Calculated properties

| formula | symmetry | system | method | result |
|---|---|---|---|---|
| AlGeP | P3m1, trigonal | indium at the germanium position (next to 1 Al and 3 Ge), site fraction 1/8 | DFT-HSE06 | calculated widest gap near the Fermi level 0.346 eV; calculated gap between filled and empty levels 0.000 eV |
| (110)-oriented LiNbFeSn surface | F$\bar{4}$3m, cubic | 6.5 Å thick layer | DFT-r2SCAN | largest spin moment on one atom 2.432 μB |